Computed values

rev-vdW-DF2 gives the reaction cyclo[C(CH2CH3)CH2CH2CHCH]* → EtCpH* + H* on Ru(0001) (EtCpH: 1-ethylcyclopentadiene) (remark: this method missed its lab check) an intrinsic activation energy of the surface step, from the adsorbed reactant of 0.41 eV.